amorphous phase of ZrO$_2$, one triplet O2 molecule, at one cell's bottleneck, in a ring of 4 Zr and 4 O atoms, centred 1.43 Å from the nearest atom of the undisturbed glass, closest contact O to O 2.07 Å; transition-state theory on r²SCAN+rVV10 (remark: not checked against measurements; a learned potential made the glass; the search can miss sites where the gas takes an electron or reacts; for the intact gas, which may also react with the glass; the gas is partly an ion, which semilocal DFT favours; some of the gas's spin passes to the glass; a lower path may be missing; uncertain by an order of magnitude or more; a real film may be far more permeable); common logarithm of that cell's permeation coefficient in mol/(m s Pa) for a dilute gas at 25 °C -78.8; common logarithm of that cell's permeation coefficient in mol/(m s Pa) for a dilute gas at 200 °C -55.6; common logarithm of that cell's permeation coefficient in mol/(m s Pa) for a dilute gas at 400 °C -43.9
amorphous phase of InGaZnO$_4$, one N2 molecule, at one cell's bottleneck, in a ring of 4 Ga, 1 In, 1 Zn and 6 O atoms, centred 1.24 Å from the nearest atom of the undisturbed glass, closest contact N to O 2.04 Å; transition-state theory on r²SCAN+rVV10 (remark: not checked against measurements; a learned potential made the glass; bonds of the glass change; a lower path may be missing; uncertain by an order of magnitude or more; a real film may be far more permeable); common logarithm of that cell's permeation coefficient in mol/(m s Pa) for a dilute gas at 25 °C -87.8; common logarithm of that cell's permeation coefficient in mol/(m s Pa) for a dilute gas at 200 °C -60.9; common logarithm of that cell's permeation coefficient in mol/(m s Pa) for a dilute gas at 400 °C -47.2
amorphous phase of As$_2$Se$_3$, one NO molecule; transition-state theory on PBE0-D3(BJ) on r²SCAN+rVV10 geometries (remark: not checked against measurements; a learned potential made the glass; the search can miss sites where the gas takes an electron or reacts; uncertain by an order of magnitude or more; a real film may be far more permeable; in some cells a lower path may be missing, or what the saddle joins is unconfirmed, or the gas is partly an ion, which semilocal DFT favours, or the gas only turns or shifts at the saddle, or the barrier is only a lower bound for its path); common logarithm of the infinite-dilution permeability in mol m⁻¹ s⁻¹ Pa⁻¹ at T = 25 °C (median of 5 supercells) -26.7; common logarithm of the infinite-dilution permeability in mol m⁻¹ s⁻¹ Pa⁻¹ at T = 200 °C (median of 5 supercells) -22.6; common logarithm of the infinite-dilution permeability in mol m⁻¹ s⁻¹ Pa⁻¹ at T = 400 °C (median of 5 supercells) -20.5
amorphous phase of MgAl$_2$O$_4$, one He atom, at one cell's bottleneck, in a ring of 4 Al and 4 O atoms, centred 1.67 Å from the nearest atom of the undisturbed glass, closest contact He to Al 2.00 Å; transition-state theory on r²SCAN+rVV10 (remark: not checked against measurements; a learned potential made the glass; bonds of the glass change; uncertain by an order of magnitude or more; a real film may be far more permeable); common logarithm of that cell's permeation coefficient in mol/(m s Pa) for a dilute gas at 25 °C -43.0; common logarithm of that cell's permeation coefficient in mol/(m s Pa) for a dilute gas at 200 °C -32.1; common logarithm of that cell's permeation coefficient in mol/(m s Pa) for a dilute gas at 400 °C -26.6
amorphous phase of La$_2$Si$_2$O$_7$, one N2 molecule, at one cell's bottleneck, in a ring of 2 La, 3 Si and 5 O atoms, centred 0.7 Å from the nearest atom of the undisturbed glass, closest contact N to O 2.47 Å; transition-state theory on r²SCAN+rVV10 (remark: not checked against measurements; a learned potential made the glass; bonds of the glass change; uncertain by an order of magnitude or more; a real film may be far more permeable); common logarithm of that cell's permeation coefficient in mol/(m s Pa) for a dilute gas at 25 °C -56.5; common logarithm of that cell's permeation coefficient in mol/(m s Pa) for a dilute gas at 200 °C -41.3; common logarithm of that cell's permeation coefficient in mol/(m s Pa) for a dilute gas at 400 °C -33.6; common logarithm of that cell's permeation coefficient in mol/(m s Pa) for a dilute gas at 900 °C -25.7
amorphous LaAlO3, one He atom, at one cell's bottleneck, in a ring of 2 Al, 2 La and 4 O atoms, centred 1.2 Å from the nearest atom of the undisturbed glass, closest contact He to O 2.18 Å; transition-state theory on r²SCAN+rVV10 (remark: not checked against measurements; a learned potential made the glass; bonds of the glass change; uncertain by an order of magnitude or more; a real film may be far more permeable); common logarithm of that cell's permeation coefficient in mol/(m s Pa) for a dilute gas at 25 °C -34.2; common logarithm of that cell's permeation coefficient in mol/(m s Pa) for a dilute gas at 200 °C -26.5; common logarithm of that cell's permeation coefficient in mol/(m s Pa) for a dilute gas at 400 °C -22.6
amorphous phase of Ga$_2$O$_3$, one Ne atom, at one cell's bottleneck, in a ring of 6 Ga and 6 O atoms, centred 0.73 Å from the nearest atom of the undisturbed glass, closest contact Ne to Ga 2.31 Å; transition-state theory on r²SCAN+rVV10 (remark: not checked against measurements; a learned potential made the glass; bonds of the glass change; the barrier is only a lower bound for its path; one of the path's saddles is unconfirmed, so the barrier may be too low; a lower path may be missing; uncertain by an order of magnitude or more; a real film may be far more permeable); common logarithm of that cell's permeation coefficient in mol/(m s Pa) for a dilute gas at 25 °C -63.2; common logarithm of that cell's permeation coefficient in mol/(m s Pa) for a dilute gas at 200 °C -45.0; common logarithm of that cell's permeation coefficient in mol/(m s Pa) for a dilute gas at 400 °C -35.7
amorphous phase of Y$_2$O$_3$, one N2 molecule, at one cell's bottleneck, in a ring of 4 Y and 4 O atoms, centred 1.33 Å from the nearest atom of the undisturbed glass, closest contact N to O 2.00 Å; transition-state theory on r²SCAN+rVV10 (remark: not checked against measurements; a learned potential made the glass; bonds of the glass change; the gas is partly an ion, which semilocal DFT favours; a lower path may be missing; uncertain by an order of magnitude or more; a real film may be far more permeable); common logarithm of that cell's permeation coefficient in mol/(m s Pa) for a dilute gas at 25 °C -77.0; common logarithm of that cell's permeation coefficient in mol/(m s Pa) for a dilute gas at 200 °C -54.4; common logarithm of that cell's permeation coefficient in mol/(m s Pa) for a dilute gas at 400 °C -42.9
amorphous phase of GeS$_2$, one HF molecule, at one cell's bottleneck, in a ring of 8 Ge and 8 S atoms, centred 2.41 Å from the nearest atom of the undisturbed glass, closest contact H to S 1.97 Å; transition-state theory on r²SCAN+rVV10 (remark: not checked against measurements; a learned potential made the glass; may hold only below about 10^4 Pa; uncertain by an order of magnitude or more; a real film may be far more permeable); common logarithm of that cell's permeation coefficient in mol/(m s Pa) for a dilute gas at 25 °C -14.9
amorphous phase of MgSiO$_3$, one He atom; transition-state theory on r²SCAN+rVV10 (remark: not checked against measurements; a learned potential made the glass; uncertain by an order of magnitude or more; a real film may be far more permeable); common logarithm of the infinite-dilution permeability in mol m⁻¹ s⁻¹ Pa⁻¹ at T = 25 °C (median of 5 supercells) -30.9; common logarithm of the infinite-dilution permeability in mol m⁻¹ s⁻¹ Pa⁻¹ at T = 200 °C (median of 5 supercells) -24.4; common logarithm of the infinite-dilution permeability in mol m⁻¹ s⁻¹ Pa⁻¹ at T = 400 °C (median of 5 supercells) -21.2; common logarithm of the infinite-dilution permeability in mol m⁻¹ s⁻¹ Pa⁻¹ at T = 900 °C (median of 5 supercells) -17.8
amorphous phase of Zr$_2$Al$_2$O$_7$, one Ne atom, at one cell's bottleneck, in a ring of 4 Al, 1 Zr and 5 O atoms, centred 1.46 Å from the nearest atom of the undisturbed glass, closest contact Ne to O 2.18 Å; transition-state theory on r²SCAN+rVV10 (remark: not checked against measurements; a learned potential made the glass; bonds of the glass change; uncertain by an order of magnitude or more; a real film may be far more permeable); common logarithm of that cell's permeation coefficient in mol/(m s Pa) for a dilute gas at 25 °C -61.2; common logarithm of that cell's permeation coefficient in mol/(m s Pa) for a dilute gas at 200 °C -43.8; common logarithm of that cell's permeation coefficient in mol/(m s Pa) for a dilute gas at 400 °C -35.0
amorphous phase of GeO$_2$, one triplet O2 molecule, at one cell's bottleneck, in a ring of 7 Ge and 7 O atoms, centred 2.33 Å from the nearest atom of the undisturbed glass, closest contact O to O 2.65 Å; transition-state theory on r²SCAN+rVV10 (remark: not checked against measurements; a learned potential made the glass; the search can miss sites where the gas takes an electron or reacts; uncertain by an order of magnitude or more; a real film may be far more permeable); common logarithm of that cell's permeation coefficient in mol/(m s Pa) for a dilute gas at 25 °C -19.4; common logarithm of that cell's permeation coefficient in mol/(m s Pa) for a dilute gas at 200 °C -17.8; common logarithm of that cell's permeation coefficient in mol/(m s Pa) for a dilute gas at 400 °C -16.9
borosilicate glass with four B to 15 Si (modelled as Si30B8O72), one CO2 molecule, at one cell's bottleneck, in a ring of 7 Si, 3 B and 10 O atoms, centred 2.44 Å from the nearest atom of the undisturbed glass, closest contact C to O 2.69 Å; transition-state theory on r²SCAN+rVV10 (remark: not checked against measurements; the glass is a bond-switching model; uncertain by an order of magnitude or more; a real film may be far more permeable); common logarithm of that cell's permeation coefficient in mol/(m s Pa) for a dilute gas at 200 °C -17.0; common logarithm of that cell's permeation coefficient in mol/(m s Pa) for a dilute gas at 400 °C -16.4; common logarithm of that cell's permeation coefficient in mol/(m s Pa) for a dilute gas at 900 °C -15.6
amorphous phase of Nb$_2$O$_5$, one triplet O2 molecule, at one cell's bottleneck, in a ring of 7 Nb and 7 O atoms, centred 2.05 Å from the nearest atom of the undisturbed glass, closest contact O to O 2.31 Å; transition-state theory on r²SCAN+rVV10 (remark: not checked against measurements; a learned potential made the glass; bonds of the glass change; the search can miss sites where the gas takes an electron or reacts; uncertain by an order of magnitude or more; a real film may be far more permeable); common logarithm of that cell's permeation coefficient in mol/(m s Pa) for a dilute gas at 25 °C -41.0; common logarithm of that cell's permeation coefficient in mol/(m s Pa) for a dilute gas at 200 °C -31.7; common logarithm of that cell's permeation coefficient in mol/(m s Pa) for a dilute gas at 400 °C -26.9
amorphous phase of Ta$_2$O$_5$, one triplet O2 molecule, at one cell's bottleneck, in a ring of 6 Ta and 6 O atoms, centred 1.8 Å from the nearest atom of the undisturbed glass, closest contact O to O 2.25 Å; transition-state theory on r²SCAN+rVV10 (remark: not checked against measurements; a learned potential made the glass; bonds of the glass change; the search can miss sites where the gas takes an electron or reacts; the barrier is only a lower bound for its path; one of the path's saddles is unconfirmed, so the barrier may be too low; a lower path may be missing; uncertain by an order of magnitude or more; a real film may be far more permeable); common logarithm of that cell's permeation coefficient in mol/(m s Pa) for a dilute gas at 25 °C -70.3; common logarithm of that cell's permeation coefficient in mol/(m s Pa) for a dilute gas at 200 °C -50.1; common logarithm of that cell's permeation coefficient in mol/(m s Pa) for a dilute gas at 400 °C -39.9
amorphous phase of CaMgSi$_2$O$_6$, one triplet O2 molecule, at the bottleneck of one simulation cell, centered 1.91 Å from the nearest atom of the unperturbed glass, shortest guest–host contact O···Mg 2.16 Å; transition-state theory on r²SCAN+rVV10 (remark: not checked against measurements; a learned potential made the glass; bonds of the glass change; the search can miss sites where the gas takes an electron or reacts; what the saddle joins is unconfirmed; one of the path's saddles is unconfirmed, so the barrier may be too low; the top is approximate, as no saddle converged; uncertain by an order of magnitude or more; a real film may be far more permeable); common logarithm of that cell's permeation coefficient in mol/(m s Pa) for a dilute gas at 25 °C -41.6; common logarithm of that cell's permeation coefficient in mol/(m s Pa) for a dilute gas at 200 °C -31.9; common logarithm of that cell's permeation coefficient in mol/(m s Pa) for a dilute gas at 400 °C -26.9; common logarithm of that cell's permeation coefficient in mol/(m s Pa) for a dilute gas at 900 °C -21.8
amorphous SiO$_2$ (OH/Si = 1/6, modeled as Si$_{36}$O$_{75}$H$_6$), one CO2 molecule, at one cell's bottleneck, in a ring of 11 Si and 11 O atoms, centred 1.91 Å from the nearest atom of the undisturbed glass, closest contact O to H 2.18 Å; transition-state theory on r²SCAN+rVV10 (remark: not checked against measurements; the glass is a bond-switching model; may hold only below about 10^4 Pa; uncertain by an order of magnitude or more; a real film may be far more permeable); common logarithm of that cell's permeation coefficient in mol/(m s Pa) for a dilute gas at 25 °C -31.9
amorphous phase of ZnSnO$_3$, one H2O molecule, at one cell's bottleneck, in a ring of 3 Sn, 2 Zn and 5 O atoms, centred 1.67 Å from the nearest atom of the undisturbed glass, closest contact H to O 1.27 Å; transition-state theory on r²SCAN+rVV10 (remark: not checked against measurements; a learned potential made the glass; bonds of the glass change; may hold only below about 10^5 Pa; for the intact gas, which may also react with the glass; uncertain by an order of magnitude or more; a real film may be far more permeable); common logarithm of that cell's permeation coefficient in mol/(m s Pa) for a dilute gas at 25 °C -59.9
amorphous SiO_x (x = 1.75) in a supercell of composition Si$_{40}$O$_{70}$, one HF molecule; transition-state theory on r²SCAN on r²SCAN+rVV10 geometries (remark: not checked against measurements; the glass is a bond-switching model; uncertain by an order of magnitude or more; a real film may be far more permeable; in some cells one of the path's saddles is unconfirmed, so the barrier may be too low); common logarithm of the infinite-dilution permeability in mol m⁻¹ s⁻¹ Pa⁻¹ at T = 200 °C (median of 5 supercells) -18.1; common logarithm of the infinite-dilution permeability in mol m⁻¹ s⁻¹ Pa⁻¹ at T = 400 °C (median of 5 supercells) -17.2; common logarithm of the infinite-dilution permeability in mol m⁻¹ s⁻¹ Pa⁻¹ at T = 900 °C (median of 5 supercells) -16.2
silicon-rich amorphous SiN:H network in which H makes up 13% of the atoms (Si$_{52}$N$_{56}$H$_{16}$ cell), one NH3 molecule; transition-state theory on r²SCAN+rVV10 (remark: not checked against measurements; the glass is a bond-switching model; for the intact gas, which may also react with the glass; uncertain by an order of magnitude or more; a real film may be far more permeable; in some cells the gas only turns or shifts at the saddle, or a lower path may be missing, or the gas reacts beyond the saddle, or one of the path's saddles is unconfirmed, so the barrier may be too low); common logarithm of the infinite-dilution permeability in mol m⁻¹ s⁻¹ Pa⁻¹ at T = 200 °C (median of 5 supercells) -51.8; common logarithm of the infinite-dilution permeability in mol m⁻¹ s⁻¹ Pa⁻¹ at T = 400 °C (median of 5 supercells) -41.3
normal-density amorphous SiO$_2$ generated by bond switching, one HCl molecule; transition-state theory on PBE0-D3(BJ) on r²SCAN+rVV10 geometries (remark: not checked against measurements; the glass is a bond-switching model; may hold only below about 10^5 Pa; uncertain by an order of magnitude or more; a real film may be far more permeable; in some cells the gas only turns or shifts at the saddle, or the top is approximate, as no saddle converged); common logarithm of the infinite-dilution permeability in mol m⁻¹ s⁻¹ Pa⁻¹ at T = 25 °C (median of 5 supercells) -34.4
amorphous phase of Hf$_2$Si$_2$O$_5$N$_2$, one N2 molecule; transition-state theory on rev-vdW-DF2 on r²SCAN+rVV10 geometries (remark: not checked against measurements; a learned potential made the glass; for the intact gas, which may also react with the glass; uncertain by an order of magnitude or more; a real film may be far more permeable; in some cells the barrier is only a lower bound for its path, or the gas is partly an ion, which semilocal DFT favours); common logarithm of the infinite-dilution permeability in mol m⁻¹ s⁻¹ Pa⁻¹ at T = 25 °C (median of 5 supercells) -64.2; common logarithm of the infinite-dilution permeability in mol m⁻¹ s⁻¹ Pa⁻¹ at T = 200 °C (median of 5 supercells) -46.3; common logarithm of the infinite-dilution permeability in mol m⁻¹ s⁻¹ Pa⁻¹ at T = 400 °C (median of 5 supercells) -37.2; common logarithm of the infinite-dilution permeability in mol m⁻¹ s⁻¹ Pa⁻¹ at T = 900 °C (median of 5 supercells) -27.9